- Si0.5Ge0.5/Si0.875Sn0.125 on Si0.125Ge0.875(001): HSE06 with spin–orbit coupling conduction band discontinuity ΔEc (positive if higher in the second layer) -0.154 eV, valence band discontinuity ΔEv (positive if higher in the first layer) 0.109 eV, computed bandgap of the first layer 0.747 eV, computed bandgap of the second layer 0.703 eV
- InAs/In0.1875Al0.8125Sb on InAs(110): HSE06 with spin–orbit coupling conduction band discontinuity ΔEc (positive if higher in the second layer) 1.230 eV, valence band discontinuity ΔEv (positive if higher in the first layer) -0.424 eV, computed bandgap of the first layer 0.300 eV, computed bandgap of the second layer 1.106 eV
- interface of Ge0.5Si0.5 with Ge0.75Si0.25 (substrate: Ge0.5Si0.5(001)): HSE06 with spin–orbit coupling conduction band discontinuity ΔEc (positive if higher in the second layer) 0.147 eV, valence band discontinuity ΔEv (positive if higher in the first layer) -0.267 eV, computed bandgap of the first layer 0.968 eV, computed bandgap of the second layer 0.848 eV
- In0.3125Ga0.6875P/Al0.3125Ga0.6875As on GaAs(110): HSE06 with spin–orbit coupling conduction band discontinuity ΔEc (positive if higher in the second layer) 0.052 eV, valence band discontinuity ΔEv (positive if higher in the first layer) -0.257 eV, computed bandgap of the first layer 1.924 eV, computed bandgap of the second layer 1.719 eV
- interface of PbHfO₃ with BaSn₀.₅Hf₀.₅O₃ (substrate: LaInO₃(001)): a dielectric-dependent hybrid with spin–orbit coupling (remark: this method failed a lab check: barrier for electrons) conduction band discontinuity ΔEc (positive if higher in the second layer) 2.007 eV
- interface of CaGe0.5Hf0.5O3 with NaTaO3 (substrate: CaGe0.5Hf0.5O3(001)): a dielectric-dependent hybrid with spin–orbit coupling (remark: this method failed a lab check: barrier for electrons) conduction band discontinuity ΔEc (positive if higher in the second layer) -2.458 eV
- interface of GaSb₀.₀₆₂₅As₀.₉₃₇₅ with AlAs (substrate: AlAs(110)): HSE06 with spin–orbit coupling conduction band discontinuity ΔEc (positive if higher in the second layer) 0.169 eV, valence band discontinuity ΔEv (positive if higher in the first layer) 0.696 eV, computed bandgap of the first layer 1.128 eV, computed bandgap of the second layer 1.992 eV
- interface of Ga₀.₁₈₇₅In₀.₈₁₂₅As with AlSb₀.₅₆₂₅As₀.₄₃₇₅ (substrate: InP(110)): HSE06 with spin–orbit coupling conduction band discontinuity ΔEc (positive if higher in the second layer) 0.879 eV, valence band discontinuity ΔEv (positive if higher in the first layer) 0.060 eV, computed bandgap of the first layer 0.460 eV, computed bandgap of the second layer 1.399 eV
- interface of CdSe₀.₈₇₅S₀.₁₂₅ with InSb₀.₄₃₇₅P₀.₅₆₂₅ (substrate: GaSb(110)): HSE06 with spin–orbit coupling (remark: this method failed a lab check: barrier for electrons) conduction band discontinuity ΔEc (positive if higher in the second layer) 0.205 eV
- interface of Al₀.₁₂₅Ga₀.₈₇₅As₀.₃₇₅P₀.₆₂₅ with In₀.₂₅Al₀.₆₈₇₅Ga₀.₀₆₂₅As₀.₃₇₅P₀.₆₂₅ (substrate: GaAs(001)): HSE06 with spin–orbit coupling conduction band discontinuity ΔEc (positive if higher in the second layer) -0.095 eV, valence band discontinuity ΔEv (positive if higher in the first layer) 0.390 eV, computed bandgap of the first layer 1.717 eV, computed bandgap of the second layer 2.013 eV
- InAs0.4375P0.5625/Al0.6875Ga0.3125Sb on GaSb(001): HSE06 with spin–orbit coupling conduction band discontinuity ΔEc (positive if higher in the second layer) 1.139 eV, valence band discontinuity ΔEv (positive if higher in the first layer) -0.448 eV, computed bandgap of the first layer 0.645 eV, computed bandgap of the second layer 1.335 eV
- interface of InAs with GaSb₀.₈₁₂₅As₀.₁₈₇₅ (substrate: InAs(001)): HSE06 with spin–orbit coupling conduction band discontinuity ΔEc (positive if higher in the second layer) 0.649 eV, valence band discontinuity ΔEv (positive if higher in the first layer) -0.527 eV, computed bandgap of the first layer 0.300 eV, computed bandgap of the second layer 0.422 eV
- interface of In₀.₁₂₅Al₀.₆₂₅Ga₀.₂₅N with Al₀.₈₁₂₅In₀.₁₈₇₅N (substrate: AlN(101̄0)): HSE06 with spin–orbit coupling conduction band discontinuity ΔEc (positive if higher in the second layer) -0.124 eV, computed bandgap of the first layer 3.983 eV
- interface of Si with Ge₀.₅₉₃₇₅Si₀.₄₀₆₂₅ (substrate: Si(110)): HSE06 with spin–orbit coupling conduction band discontinuity ΔEc (positive if higher in the second layer) 0.136 eV, valence band discontinuity ΔEv (positive if higher in the first layer) -0.643 eV, computed bandgap of the first layer 1.123 eV, computed bandgap of the second layer 0.616 eV
- interface of Al₀.₅Ga₀.₅As₀.₁₂₅P₀.₈₇₅ with AlP₀.₇₅As₀.₂₅ (substrate: GaP(001)): HSE06 with spin–orbit coupling conduction band discontinuity ΔEc (positive if higher in the second layer) -0.299 eV, valence band discontinuity ΔEv (positive if higher in the first layer) 0.188 eV, computed bandgap of the first layer 2.087 eV, computed bandgap of the second layer 1.975 eV
- interface of Al₀.₁₂₅Ga₀.₈₇₅As₀.₅P₀.₅ with GaAs (substrate: In₀.₂₅Ga₀.₇₅P(001)): HSE06 with spin–orbit coupling conduction band discontinuity ΔEc (positive if higher in the second layer) -0.225 eV, valence band discontinuity ΔEv (positive if higher in the first layer) -0.396 eV, computed bandgap of the first layer 2.025 eV, computed bandgap of the second layer 1.403 eV
- LaScO3/PbHf0.25Sn0.75O3 on PrScO3(001): a dielectric-dependent hybrid with spin–orbit coupling (remark: this method failed a lab check: barrier for electrons) conduction band discontinuity ΔEc (positive if higher in the second layer) -2.300 eV
- interface of Al₀.₆₈₇₅In₀.₃₁₂₅P with GaP₀.₂₅As₀.₇₅ (substrate: GaAs(001)): HSE06 with spin–orbit coupling conduction band discontinuity ΔEc (positive if higher in the second layer) 0.139 eV, valence band discontinuity ΔEv (positive if higher in the first layer) -0.719 eV, computed bandgap of the first layer 2.087 eV, computed bandgap of the second layer 1.506 eV
- interface of Ag₀.₅K₀.₅NbO₃ with Ba₀.₅Sr₀.₅Sn₀.₂₅Ti₀.₇₅O₃ (substrate: Ba₀.₅Sr₀.₅Sn₀.₂₅Ti₀.₇₅O₃(001)): a dielectric-dependent hybrid with spin–orbit coupling (remark: this method failed a lab check: barrier for electrons) conduction band discontinuity ΔEc (positive if higher in the second layer) 0.563 eV
- interface of InP with In₀.₅₆₂₅Ga₀.₄₃₇₅As₀.₉₃₇₅P₀.₀₆₂₅ (substrate: InP(001)): HSE06 with spin–orbit coupling conduction band discontinuity ΔEc (positive if higher in the second layer) -0.310 eV, valence band discontinuity ΔEv (positive if higher in the first layer) -0.415 eV, computed bandgap of the first layer 1.384 eV, computed bandgap of the second layer 0.659 eV
- In0.625Ga0.375As0.5625Sb0.4375/InAs on GaSb(001): HSE06 with spin–orbit coupling conduction band discontinuity ΔEc (positive if higher in the second layer) -0.286 eV, valence band discontinuity ΔEv (positive if higher in the first layer) 0.341 eV, computed bandgap of the first layer 0.207 eV, computed bandgap of the second layer 0.263 eV
- GaAs0.9375Sb0.0625/Al0.1875Ga0.8125As on Al0.75Ga0.25As(001): HSE06 with spin–orbit coupling conduction band discontinuity ΔEc (positive if higher in the second layer) 0.181 eV, valence band discontinuity ΔEv (positive if higher in the first layer) 0.210 eV, computed bandgap of the first layer 1.122 eV, computed bandgap of the second layer 1.513 eV
- GaP0.375Sb0.625/CdS0.75Se0.25 on InP(110): HSE06 with spin–orbit coupling (remark: this method failed a lab check: barrier for electrons) conduction band discontinuity ΔEc (positive if higher in the second layer) -0.673 eV
- interface of Ge with Zn₀.₉₃₇₅Hg₀.₀₆₂₅Se (substrate: Ge(110)): HSE06 with spin–orbit coupling (remark: this method failed a lab check: barrier for electrons) conduction band discontinuity ΔEc (positive if higher in the second layer) -0.033 eV
- interface of β-Ga₂O₃ with β-In₀.₂₅Al₀.₇₅GaO₃ (substrate: β-Ga₂O₃(010)): a dielectric-dependent hybrid with spin–orbit coupling conduction band discontinuity ΔEc (positive if higher in the second layer) 0.518 eV, computed bandgap of the first layer 5.041 eV, computed bandgap of the second layer 5.541 eV
- PbSnO3/Sr0.5Ca0.5Hf0.75Sn0.25O3 on SrSnO3(001): a dielectric-dependent hybrid with spin–orbit coupling (remark: this method failed a lab check: barrier for electrons) conduction band discontinuity ΔEc (positive if higher in the second layer) 2.480 eV
- interface of PbSnO₃ with SrTi₀.₂₅Zr₀.₇₅O₃ (substrate: PbSnO₃(001)): a dielectric-dependent hybrid with spin–orbit coupling (remark: this method failed a lab check: barrier for electrons) conduction band discontinuity ΔEc (positive if higher in the second layer) 0.851 eV
- interface of Cd₀.₅Zn₀.₅S with Mg₀.₁₈₇₅Zn₀.₈₁₂₅Se (substrate: ZnSe(110)): HSE06 with spin–orbit coupling conduction band discontinuity ΔEc (positive if higher in the second layer) 0.450 eV, valence band discontinuity ΔEv (positive if higher in the first layer) -0.501 eV, computed bandgap of the first layer 2.549 eV, computed bandgap of the second layer 2.498 eV
- interface of Al₀.₃₇₅Ga₀.₆₂₅P₀.₆₂₅Sb₀.₃₇₅ with MgSe₀.₃₇₅S₀.₆₂₅ (substrate: AlAs(110)): HSE06 with spin–orbit coupling (remark: this method failed a lab check: barrier for electrons) conduction band discontinuity ΔEc (positive if higher in the second layer) 0.147 eV
- interface of SrSnO3 with KNb0.75Ta0.25O3 (substrate: KNb0.75Ta0.25O3(001)): a dielectric-dependent hybrid with spin–orbit coupling (remark: this method failed a lab check: barrier for electrons) conduction band discontinuity ΔEc (positive if higher in the second layer) -0.869 eV
- interface of Al₀.₆₂₅Ga₀.₃₇₅As₀.₁₂₅Sb₀.₈₇₅ with GaSb (substrate: GaSb(001)): HSE06 with spin–orbit coupling conduction band discontinuity ΔEc (positive if higher in the second layer) -0.414 eV, valence band discontinuity ΔEv (positive if higher in the first layer) -0.321 eV, computed bandgap of the first layer 1.325 eV, computed bandgap of the second layer 0.589 eV
- interface of AlP₀.₈₁₂₅As₀.₁₈₇₅ with Ga₀.₆₂₅Al₀.₃₇₅P (substrate: GaAs₀.₁₈₇₅P₀.₈₁₂₅(001)): HSE06 with spin–orbit coupling conduction band discontinuity ΔEc (positive if higher in the second layer) 0.320 eV, valence band discontinuity ΔEv (positive if higher in the first layer) -0.249 eV, computed bandgap of the first layer 2.105 eV, computed bandgap of the second layer 2.176 eV